Task: estimate the HSE03 result for monoclinic Ge2 Se1 Sn1 Te2 (010) (Cm) (d_slab = 8.4 Å).
Answer: ionization potential 4.7 eV

Q: What does r2SCAN meta-GGA give for the (100) surface of RbCaSb (P4/nmm) (16.0 Å film)?
A: The ionization potential is 3.5 eV.

Q: What does r2SCAN meta-GGA give for arsenopyrite-type rhodium diphosphide (100) (d_slab = 10.6 Å)?
A: The ionization potential is 5.4 eV.

Q: What does r2SCAN+D3(BJ) give for a sheet of RhGaSe3 (P21/m) (3 layers)?
A: The ionization potential is 5.7 eV.

Task: estimate the HSE06 hybrid DFT result for the (11-20) surface of ScMoO2 (R-3m) (6.0 Å film).
Answer: ionization potential 1.9 eV

Q: What does PBEsol+D3 give for orthorhombic rubidium trichlorostannate (010) (Amm2) (d_slab = 11.4 Å) (remark: doubtful: the cells may differ in a second way, such as a distortion that only some of them made, so their differences needn't come from the stated change)?
A: The ionization potential is 5.5 eV.

Q: What does MS2 give for rhombohedral Pb1 Sn1 Te2 (11-20) (R3m) (d_slab = 8.8 Å)?
A: The ionization potential is 4.7 eV.

Task: estimate the BEEF-vdW result for a 2D slab of ordered PtS0.5Se1.5 (remark: doubtful).
Answer: ionization potential 6.2 eV

Q: What does DFT (PBEsol) give for rhombohedral lutetium sesquioxide (0001) (R-3c) (d_slab = 7.4 Å)?
A: The ionization potential is 3.8 eV.

Q: What does DFT-LDA give for the (110) surface of GaAl2P3 (C2221) (15.5 Å film)?
A: The ionization potential is 5.7 eV.

Task: estimate the HSEsol+SOC result for monoclinic Bi1 F1 O3 S1 (010) (P21/m) (d_slab = 14.2 Å).
Answer: ionization potential 7.2 eV

Q: What does optB88-vdW give for monoclinic Ag1 In1 Mg1 Se3 (010) (Cm) (d_slab = 8.5 Å)?
A: The ionization potential is 5.9 eV.

Task: estimate the TASK result for a 2D slab of rhombohedral Se1 Te2 (R3m) (1L) (remark: doubtful).
Answer: ionization potential 5.8 eV

Q: What does DFT-LDA give for cubic Ag1 Ba1 Bi1 Sr1 (110) (F-43m) (d_slab = 5.7 Å)?
A: The ionization potential is 2.5 eV.

Q: What does DFT (PBEsol) give for orthorhombic yttrium orthotantalate (100) (Pmn21) (d_slab = 5.3 Å)?
A: The ionization potential is 6.1 eV.

Q: What does HSE06 hybrid DFT give for the (11-20) surface of RbBrF6 (R-3m) (3.9 Å film)?
A: The ionization potential is 8.9 eV.

Q: What does BEEF-vdW give for orthorhombic Cl1 I2 Li3 (100) (Imm2) (d_slab = 6.4 Å)?
A: The ionization potential is 6.6 eV.

Task: estimate the r2SCAN meta-GGA result for the (110) surface of CsNa2Bi (Fm-3m) (5.7 Å film).
Answer: ionization potential 2.1 eV

Q: What does DFT (PBEsol) give for the (100) surface of Fr2HgF2Cl2 (I4/mmm) (9.9 Å film)?
A: The ionization potential is 5.5 eV.

Task: estimate the DFT (PBEsol) result for monoclinic Bi2 O2 S3 Sr2 (010) (C2/m) (d_slab = 5.9 Å).
Answer: ionization potential 3.7 eV

Task: estimate the r2SCAN+rVV10 result for monoclinic Cd3 O2 S1 (010) (Cc) (d_slab = 11.3 Å).
Answer: ionization potential 6.2 eV

Q: What does HSE06 hybrid DFT give for a slab cut parallel to the (100) plane of K1 Li1 S1 (approximately 13 Å thick, with Rb on the outermost K sites)?
A: The ionization potential is 4.4 eV.

Task: estimate the HLE17 result for a slab cut parallel to the (100) plane of Br5 P1 Rb2 (film thickness ~12 Å, plane indexed on the ordered lattice).
Answer: ionization potential 7.3 eV

Q: What does HSE06 hybrid DFT give for rhombohedral Ge1 Ni1 O3 (0001) (R-3) (d_slab = 4.5 Å)?
A: The ionization potential is 6.7 eV.